First-principles data

| Formula | Case | Functional | Remark | Result |
|---|---|---|---|---|
| (0001) surface of β-Si3N4 bearing 6.0 chlorine atoms and 6.0 NH groups per square nanometer | reaction N-H* + HfCl4 → N-HfCl3* + HCl, 1.50 nm² periodic slab model | ωB97M-V//r2SCAN+rVV10 | r2SCAN+rVV10 missed its lab check on barriers; a lower path may exist | barrier height measured from the adsorbed state 3.59 eV; saddle-point energy relative to the isolated reactants 3.21 eV |
| bare TaN(100) (cubic, distorted) | reaction MoCl5 → MoCl4* + Cl* at a full inhibitor layer of 3-hexyne (bound by hexyne → C6H9* + ½ H2; 3.2 per nm²), 1.54 nm² periodic slab model | rev-vdW-DF2//r2SCAN+rVV10 | not checked against measurements; from a constrained structure, not a true saddle; its electronic state is in doubt; the adsorbed precursor is ionized, so this holds only at about one per cell; the ideal slab's distortion is peculiar to this cell; the inhibitors move aside, over an unknown barrier; the top may be a constrained point on the way into the layer | barrier height measured from the adsorbed state 2.10 eV |
| Ru(0001) surface with a full monolayer of hydrogen adsorbed at fcc sites | reaction Hf(NMe2)4 → Hf(NMe2)3* + NMe2* (Hf(NMe2)4 = tetrakis(dimethylamido)hafnium), 1.01 nm² periodic slab model | rev-vdW-DF2//r2SCAN+rVV10 | r2SCAN+rVV10 missed its lab check on barriers; from a constrained structure, not a true saddle | barrier height measured from the adsorbed state 0.73 eV; saddle-point energy relative to the isolated reactants -0.19 eV |
| pristine C54-TiSi2(001) | reaction Hf(MeCp)2Me2 → Hf(MeCp)2Me* + Me* (Hf(MeCp)2Me2 = dimethylbis(methylcyclopentadienyl)hafnium), 1.57 nm² periodic slab model | optB88-vdW//r2SCAN+rVV10 | r2SCAN+rVV10 missed its lab check on barriers; includes a rearrangement of the surface; its electronic state is in doubt; the saddle may be that of another motion; the slab has a lower form | barrier height measured from the adsorbed state 0.55 eV |
| Si0.5Ge0.5(100) whose mixed Si-Ge dimers bear OH on Si and H on Ge, on alternating sides of the row | reaction Ge-H* + MoCl5 → Ge-MoCl4* + HCl at a full inhibitor layer of (dimethylamino)trimethylsilane (bound by SiMe3(NMe2) + H* → SiC3H9* + C2H7N; 3.3 per nm²), less one molecule per cell,, 1.22 nm² periodic slab model | HSE06-D3(BJ)//r2SCAN+rVV10 | not checked against measurements; an electron may have moved between the precursor and the surface; from a constrained structure, not a true saddle; its electronic state is in doubt; one random arrangement of the alloy | barrier height measured from the adsorbed state 1.60 eV |
| Si(100)-(2×1), with one NH2 and one H on each dimer, and every NH2 on the same side of the row | reaction N-H* + Hf(MeCp)2Me(OMe) → N-Hf(MeCp)2Me* + MeOH (Hf(MeCp)2Me(OMe) = methoxo(methyl)bis(methylcyclopentadienyl)hafnium), 1.18 nm² cell | HSE06-D3(BJ)//r2SCAN+rVV10 | r2SCAN+rVV10 missed its lab check on barriers; a lower path may exist; crowded by its periodic images | barrier height measured from the adsorbed state 1.11 eV |
| clean TiN(100) | reaction [C5H9O2]* + Mo(CO)6 → [C5H9O2]Mo(CO)5* + CO at a full inhibitor layer of pivalic acid (bound by tBuCOOH → C5H9O2* + ½ H2; 3.9 per nm²), less one molecule per cell,, 1.78 nm² periodic slab model | r2SCAN+rVV10 | not checked against measurements; from a constrained structure, not a true saddle; its electronic state is in doubt | barrier height measured from the adsorbed state 4.50 eV |
| bare Co(0001) surface | reaction CoCp(CO)2 → C7H4CoO2* + H* (by C-H scission; CoCp(CO)2 = dicarbonyl(cyclopentadienyl)cobalt), 0.84 nm² periodic slab model | rev-vdW-DF2//r2SCAN+rVV10 | r2SCAN+rVV10 missed its lab check on barriers | barrier height measured from the adsorbed state 0.81 eV; saddle-point energy relative to the isolated reactants -1.73 eV |
| bare Pt(111) surface | reaction C4H9S* + H2O → BuSH + OH* at a full inhibitor layer of butanethiol (bound by BuSH → C4H9S* + ½ H2; 5.4 per nm²), 1.67 nm² periodic slab model | RPBE//r2SCAN+rVV10 | r2SCAN+rVV10 missed its lab check on layers' densities and losses; the reference surface relaxed to a lower form | barrier height measured from the adsorbed state 2.03 eV; saddle-point energy relative to the isolated reactants 2.64 eV; reaction energy from the separated reactants to the adsorbed products 2.77 eV; overall reaction energy, separated reactants to separated products 0.64 eV; E_des of the gaseous product -2.13 eV |
| bare NiSi(010), in the setting Pnma, whose b is the shortest axis | reaction Hf(NEtMe)4 → C12H31HfN4* + H* (by C-H scission; Hf(NEtMe)4 = tetrakis(ethylmethylamido)hafnium), 2.26 nm² cell | rev-vdW-DF2//r2SCAN+rVV10 | r2SCAN+rVV10 missed its lab check on barriers; the slab has a lower form | barrier height measured from the adsorbed state 1.01 eV; saddle-point energy relative to the isolated reactants -1.52 eV |
| amorphous WO3 with 4.1 OH/nm² (model of the native oxide on W) | reaction C5H13O2Si* + H2O → C5H14O3Si + H* at a full inhibitor layer of trimethoxy(propyl)silane (bound by Si(nPr)(OMe)3 + H* → SiC5H13O2* + CH4O; 2.0 per nm²), 1.46 nm² periodic slab model | HSE06-D3(BJ)//r2SCAN+rVV10 | r2SCAN+rVV10 missed its lab check on layers' densities and losses; one patch of a glass that a learned potential made | barrier height measured from the adsorbed state 1.06 eV; saddle-point energy relative to the isolated reactants 0.76 eV; reaction energy from the separated reactants to the adsorbed products -0.10 eV; overall reaction energy, separated reactants to separated products 1.11 eV; E_des of the gaseous product 1.21 eV |
| amorphous Al2O3 with 7.2 OH per nm², carrying the product of O-H* + Ru(EtCp)(NC4H4) → O-Ru(EtCp)* + pyrrole | reaction Ru(EtCp)* + H2 → RuH(EtCp)* + H* (with that H on an atom that held the fragment), 1.11 nm² cell | rev-vdW-DF2//r2SCAN+rVV10 | not checked against measurements; one patch of a glass that a learned potential made; the precursor's own reaction is doubtful; the reference surface relaxed to a lower form; the slab has a lower form | barrier height measured from the adsorbed state 0.96 eV; saddle-point energy relative to the isolated reactants 0.78 eV; reaction energy from the separated reactants to the adsorbed products 0.72 eV |
| product state of O-H* + Mo(PhEt)2 → O-Mo(PhEt)(PhEt·H)* on a-Ta2O5 at 4.7 OH nm⁻² | reaction Mo(PhEt)(PhEt·H)* + H2 → MoH(PhEt)* + PhEt·H2, 1.27 nm² periodic slab model | rev-vdW-DF2//r2SCAN+rVV10 | not checked against measurements; a lower path may exist; a structure isn't fully relaxed; includes a rearrangement of the surface; one patch of a glass that a learned potential made; the precursor's own reaction is doubtful; the reference surface isn't in its lowest form; the saddle may be that of another motion; the slab has a lower form; the surface rearranged as it relaxed | barrier height measured from the adsorbed state 1.04 eV |
| methylated amorphous SiO2 with 2.8 Si-CH3/nm² and 1.4 OH/nm² (model of SiOCH) | reaction O-H* + CCTBA → O-Co2(CO)6(C6H10·H)* (CCTBA = dicobalt hexacarbonyl tert-butylacetylene), 1.45 nm² periodic slab model | rev-vdW-DF2//r2SCAN+rVV10 | r2SCAN+rVV10 missed its lab check on barriers; a lower path may exist; one patch of a glass that a learned potential made; the slab may have a lower form | barrier height measured from the adsorbed state 1.94 eV; saddle-point energy relative to the isolated reactants 1.28 eV |
| hydroxylated m-ZrO2(-111) with 4.5 × 10¹⁴ bridging OH/cm² | reaction Ru(acac)2(CO)2 → RuC12H14O6* (in which its C bonds to the surface's O; Ru(acac)2(CO)2 = bis(acetylacetonato)dicarbonylruthenium), 1.33 nm² periodic slab model | r2SCAN+rVV10 | this method missed its lab check on barriers; crowded by its periodic images; includes a rearrangement of the surface; the adsorbed molecule has a nearly broken bond; the saddle may be that of another motion | barrier height measured from the adsorbed state 2.72 eV |
| bare Mo(110) surface | reaction WCl5 → WCl4* + Cl*, 1.12 nm² periodic slab model | RPBE//r2SCAN+rVV10 | r2SCAN+rVV10 missed its lab check on barriers; a lower path may exist; a structure isn't fully relaxed | barrier height measured from the adsorbed state 0.03 eV; saddle-point energy relative to the isolated reactants -3.51 eV |
| amorphous MoO3 with 4.1 OH per nm² (a model of molybdenum's native oxide), carrying the product of O-H* + Ru(dmpd)2 → O-Ru(dmpd)* + Hdmpd | reaction Ru(dmpd)* + H2 → RuH(dmpd)* + H* (with that H on an atom that held the fragment), 1.46 nm² cell | rev-vdW-DF2//r2SCAN+rVV10 | not checked against measurements; from a constrained structure, not a true saddle; one patch of a glass that a learned potential made; the precursor's own reaction is doubtful | barrier height measured from the adsorbed state 1.01 eV; saddle-point energy relative to the isolated reactants 0.88 eV |
| bare W(110) surface | reaction Mo(cht)(CO)3 → Mo(cht)(CO)2* + CO* (Mo(cht)(CO)3 = tricarbonyl(cycloheptatriene)molybdenum) at a full inhibitor layer of butanethiol (bound by BuSH → C4H9S* + ½ H2; 6.1 per nm²), 1.48 nm² periodic slab model | r2SCAN+rVV10 | not checked against measurements; from a constrained structure, not a true saddle; its electronic state is in doubt; the inhibitors move aside, over an unknown barrier | barrier height measured from the adsorbed state 8.01 eV |
| amorphous RuO2 film on Ru(0001) bearing 3.8 OH/nm² (model of the native oxide on Ru) | reaction Ru(chd)(CO)3 → Ru(chd)(CO)2* + CO (Ru(chd)(CO)3 = tricarbonyl(1,3-cyclohexadiene)ruthenium), 1.57 nm² periodic slab model | RPBE//r2SCAN+rVV10 | r2SCAN+rVV10 missed its lab check on barriers; a lower, reacted state exists; a structure isn't fully relaxed; its electronic state is in doubt; one patch of a glass that a learned potential made; other bonds change too | barrier height measured from the adsorbed state 1.06 eV |
| bare Cu(111) surface | reaction Ru(acac)2(CO)2 → C12H13O6Ru* + H* (by C-H scission; Ru(acac)2(CO)2 = bis(acetylacetonato)dicarbonylruthenium), 1.48 nm² periodic slab model | r2SCAN+rVV10 | this method missed its lab check on barriers; the adsorbed molecule has a nearly broken bond | barrier height measured from the adsorbed state 1.65 eV |
| wurtzite CoO(0001) with 5.7 bridging OH per nm² (a model of cobalt's native oxide), carrying the product of Ru(EtCp)2 → C14H17Ru* + H* (by C-H scission, and then H2O leaves to the gas, taking the surface's OH with it) | reaction Ru(EtCp)(C7H8)* + H2 → RuH(C7H8)* + EtCpH, 1.40 nm² periodic slab model | r2SCAN+rVV10 | not checked against measurements; a higher saddle may lie on the way; a lower path may exist; a spin crossing wasn't calculated; the precursor's own reaction is doubtful | barrier height measured from the adsorbed state 1.62 eV; saddle-point energy relative to the isolated reactants 1.52 eV |
| amorphous TiO2 with 4.1 OH/nm², functionalized by O-H* + MoO2Br2 → O-MoO2Br* + HBr | reaction MoO2Br* + H2 → MoHO2* + HBr, 1.46 nm² periodic slab model | ωB97M-V//r2SCAN+rVV10 | not checked against measurements; one patch of a glass that a learned potential made; the precursor's own reaction is doubtful | barrier height measured from the adsorbed state 1.37 eV; saddle-point energy relative to the isolated reactants 1.27 eV; reaction energy from the separated reactants to the adsorbed products 0.63 eV; overall reaction energy, separated reactants to separated products 1.01 eV; E_des of the gaseous product 0.38 eV |
| amorphous HfO2 at an OH density of 6.7 per nm² with adsorbed Mo(cht)(CO)2*, formed by loss of CO from Mo(cht)(CO)3 | reaction Mo(cht)(CO)2* + H2 → Mo(cht)(CO)(H2)* + CO (with further changes of bonds), 1.19 nm² periodic slab model | r2SCAN+rVV10 | not checked against measurements; a higher saddle may lie on the way; a lower path may exist; one patch of a glass that a learned potential made; the precursor's own reaction is doubtful; the reference surface relaxed to a lower form; the surface rearranged as it relaxed | barrier height measured from the adsorbed state 2.65 eV; saddle-point energy relative to the isolated reactants 2.54 eV |
| pristine Si–Co–Si trilayer-terminated CoSi2(111) | reaction C4H9S* → C4H8 + SH* at a full inhibitor layer of butanethiol (bound by BuSH → C4H9S* + H*; 3.6 per nm²), 1.10 nm² periodic slab model | rev-vdW-DF2//r2SCAN+rVV10 | r2SCAN+rVV10 missed its lab check on layers' densities and losses; a higher saddle may lie on the way; a structure isn't fully relaxed | activation energy barrier 1.39 eV |